Calculated properties

monoclinic Br$_{4}$S$_{4}$TiZr in C2
functional: MACE-MPA-0+D3(BJ) (machine-learned potential)
lowest q = 0 optical phonon frequency ν$_{opt}$ (minus sign if imaginary): 61.49 cm^-1

SrMgZnGa2 in I-4m2
functional: optB88-vdW
lowest q = 0 optical phonon frequency ν$_{opt}$ (minus sign if imaginary): 90.81 cm^-1

tetragonal GaO$_{2}$SY in P4mm
functional: SevenNet-l3i5+D3(BJ) (machine-learned potential)
lowest q = 0 optical phonon frequency ν$_{opt}$ (minus sign if imaginary): 141.6 cm^-1

trigonal CSiSn in P$\bar{3}$m1
functional: hybrid DFT (HSE06)
lowest q = 0 optical phonon frequency ν$_{opt}$ (minus sign if imaginary): 82.39 cm^-1